DFT results

At the r²SCAN+rVV10 level, RuO2 (100) (P4_2/mnm) on a BaBiO3 (111) (C2/m) substrate (remark: this method failed a lab check: work of separation) shows a work of separation of 1.53 J/m².

According to r²SCAN+rVV10, an Ir (111) coating on delafossite-type CuAlO2 (01−12) has a spacing of 2.04 Å.

According to r²SCAN+rVV10 with HSE06 band edges, Pm-3n Nb3Te(100) on P4/nmm WO3(001) (remark: this method failed a lab check: a barrier's change between two metals on one substrate) has an electron barrier of -0.886 eV and a hole barrier of 2.55 eV.

At the r2SCAN level, Mg3PN (Pm-3m) shows a magnetic moment of 0.00 μB per atom.

According to r²SCAN+rVV10 with HSE06 band edges, R3m BaTiO3(11-20) on F-43m CdTe(110) has a valence offset (film less substrate) of -2.19 eV and a conduction offset (film less substrate) of 0.184 eV.

At the r²SCAN+rVV10 level, ZnTe (111)B (F-43m) on an Al2O3 (0001) (R-3c) substrate, fit 2 shows a work of separation of 1.08 J/m², a shortest distance across of 1.99 Å and an interface dipole of 0.570 eV.

At the r²SCAN+rVV10 with HSE06 band edges level, Ag (110) (Fm-3m) on top of CaB2O4 (001) (Pbcn) (remark: this method failed a lab check: a barrier's change between two metals on one substrate) shows an electron barrier of 3.01 eV and a hole barrier of 4.21 eV.

At the r²SCAN+rVV10 level, RuO2 (101) (P4_2/mnm) on a PrHg (111) (Pm-3m) substrate, fit 3 shows a work of separation of 5.20 J/m², a shortest distance across of 2.25 Å and a contact potential of 2.63 eV.

According to r²SCAN+rVV10, Ru5Si3 (010) (Pbam) on an InF3 (10-14) (R-3c) substrate has a shortest distance across of 1.74 Å and an interface dipole of -1.85 eV.

According to r²SCAN+rVV10 with HSE06 band edges, I41md TaAs(103) on Fm-3m HgF2(111) (remark: this method failed a lab check: a barrier's change between two metals on one substrate) has an electron barrier of -0.280 eV and a hole barrier of 2.76 eV.

At the PBEsol level, TaCrBe (Imma) shows a shear modulus of 108 GPa and a Young's modulus of 278 GPa.

At the r²SCAN+rVV10 level, Cmcm Pd3S(001) on F-43m BeS(110) shows a shortest distance across of 2.21 Å and an interface dipole of -0.0651 eV.

At the r²SCAN+rVV10 level, AgI (110) (F-43m) on a MgSe2 (100) (Pa-3) substrate, fit 3 shows a work of separation of 0.369 J/m², a shortest distance across of 2.58 Å and an interface dipole of 0.372 eV.

At the r²SCAN with HSE06 band edges level, Er on Si(110) (remark: 4f levels left out) shows an electron barrier of 0.433 eV and a hole barrier of 0.686 eV. In the lab, Er on Si shows a Schottky barrier for electrons of 0.33 eV (lightly doped n-type, diode saturation current) and a Schottky barrier for holes of 0.68 eV (p-type Si).

At the r2SCAN level, anti-CdI2-type ditantalum carbide shows a shear modulus of 149 GPa and a Young's modulus of 378 GPa.

According to r²SCAN+rVV10 with HSE06 band edges, I41/a SrWO4(001) on I41/a SrZnF4(001) has a valence offset (film less substrate) of 1.75 eV and a conduction offset (film less substrate) of 0.0426 eV.

According to r²SCAN+rVV10, NiTe2 (0001) (P-3m1) on a HgF2 (111) (Fm-3m) substrate (remark: this method failed a lab check: work of separation) has a work of separation of 0.827 J/m².

At the r2SCAN level, strontium hafnium oxide (Pnma) shows a bulk modulus of 167 GPa.

According to r²SCAN+rVV10, LiF (100) (Fm-3m) on a NaF (100) (Fm-3m) substrate has a work of separation of 0.267 J/m², a shortest distance across of 2.04 Å and an interface dipole of -0.0621 eV.

According to r²SCAN+rVV10, Ni(001) on Al2O3(01−12) (corundum structure) has a spacing of 1.96 Å.

According to HSE06 + SOC, the interface of In0.1875Al0.6875Ga0.125As0.5Sb0.5 with InP, strained to InP (001) has an electron barrier from the first layer into the second of -0.746 eV, a hole barrier from the first layer into the second of 0.650 eV, a calculated first layer's gap of 1.48 eV and a calculated second layer's gap of 1.38 eV.

At the r²SCAN+rVV10 level, Ti5Al2C3 (0001) (R-3m) on a PbS (111) (Fm-3m) substrate shows a shortest distance across of 2.43 Å and an interface dipole of 1.43 eV.

At the r²SCAN+rVV10 level, Im-3m Na(111) on Fm-3m CdF2(111) shows a shortest distance across of 2.15 Å and an interface dipole of -1.58 eV.

At the r²SCAN with hybrid band edges level, a-Al0.8Nd0.2O0.91N0.39/GaN (remark: a learned potential made the glass; this method failed a lab check: barrier for electrons; 4f levels left out) shows an electron barrier of 1.78 eV.

According to r2SCAN, a CrB-type yttrium monosilicide(111) slab has a surface energy of 1.16 J/m².

According to r2SCAN, gallium monoarsenide has a shear modulus of 48 GPa and a Young's modulus of 117 GPa. Experiment gives it a shear modulus of 48.7 GPa and a Young's modulus of 116 GPa.

At the r²SCAN+rVV10 level, a Ce (001) coating on cubic perovskite-type KMgF3 (110) shows a spacing of 1.79 Å.

According to r²SCAN+rVV10, Fm-3m KF(100) on Pnma LaBO3(100), fit 2 has a work of separation of 0.610 J/m², a shortest distance across of 2.42 Å and an interface dipole of -2.09 eV.

According to a dielectric-dependent hybrid + SOC, β-Al0.5In0.25Ga1.25O3/β-Al1.5Ga0.5O3 on β-Al0.5Ga1.5O3(−201) (remark: this method failed a lab check: barrier for holes) has a hole barrier from the first layer into the second of 0.586 eV.

At the r²SCAN+rVV10 level, MnTiO3 (0001) (R-3) on a BaAl2O4 (0001) (P6_322) substrate shows a work of separation of 2.36 J/m², a shortest distance across of 2.12 Å and an interface dipole of -0.138 eV.

According to HSE06 + SOC, the interface of Al0.125Ga0.875As0.5625Sb0.4375 with InxAl1−xAs (x = 0.75), strained to InP (001) has an electron barrier from the first layer into the second of -0.337 eV, a hole barrier from the first layer into the second of 0.372 eV, a calculated first layer's gap of 0.843 eV and a calculated second layer's gap of 0.878 eV.

At the r²SCAN+rVV10 level, an Os (0001) coating on TaN (10−11) (ε-TaN type) shows a work of separation of 3.95 J/m², a work of adhesion (at most twice the metal's surface energy) of 3.95 J/m², a contact angle of 85.1 degrees and a spacing of 1.73 Å.